Formula & System & Functional & Remark & Base-10 logarithm of the forward reaction rate constant (s⁻¹) from the adsorbed complex at 300 °C & Base-10 logarithm of the forward reaction rate constant (s⁻¹) from the adsorbed complex at 400 °C \\
\hline
α-cristobalite SiO₂(101) with a single-silanol density of 4.9 nm⁻² & reaction O-Ta(NMe2)4* + H2O2 → O-Ta(NMe2)3(OOH)* + HNMe2 (co-reactant's ligand exchange; following O-H* + Ta(NMe2)5 → O-Ta(NMe2)4* + HNMe2; the grafted Ta is bonded to one O of the surface), in-plane supercell area of 1.63 nm² & transition-state theory on HSE06-D3(BJ)//r2SCAN+rVV10 with a ωB97M-V cluster correction & r2SCAN+rVV10 missed its lab check on barriers; a lower path may exist & 9.6 & 10.0 \\